First-principles data

Formula; System; Theory; Remark; Change in the ideal tensile strength from the clean boundary's [%]
Sb substituting for Cu at the Σ5 (210)[001] symmetric tilt grain boundary in fcc Cu; one Sb atom per 0.14 nm² of boundary, pulled along its normal at 0 K with the lateral lattice held, 30-site bicrystal 3.6 Å across at its narrowest with boundaries 12 Å apart; RPBE; not checked against measurements; -24.8
B inserted interstitially at a Σ3 symmetric tilt grain boundary in BCC Mo (boundary plane (111), tilt axis [1-10]); 30-site bicrystal (narrowest width 4.5 Å, GBs 14 Å apart) with one B per 0.17 nm² of GB, stretched normal to the GB plane at 0 K with the lateral cell vectors frozen; DFT (PBEsol); not checked against measurements; -11.1
P inserted interstitially at a Σ3 symmetric tilt grain boundary in BCC W (boundary plane (111), tilt axis [1-10]); 30-site bicrystal (narrowest width 4.5 Å, GBs 14 Å apart) with one P per 0.17 nm² of GB, stretched normal to the GB plane at 0 K with the lateral cell vectors frozen; r2SCAN meta-GGA; "not checked against measurements; the boundary with P rearranged before its highest stress"; -51.4
Zr substituting for Al at the Σ9 (221)[1-10] symmetric tilt grain boundary in CsCl-type NiAl; 56-site bicrystal (narrowest width 4.0 Å, GBs 14 Å apart) with one Zr per 0.25 nm² of GB, stretched normal to the GB plane at 0 K with the lateral cell vectors frozen; r2SCAN meta-GGA; "not checked against measurements; a lower structure of the boundary may exist; the boundary with Zr gave way in part first, so it may depend much on the loading steps; too small to tell from the scatter between runs"; -3.1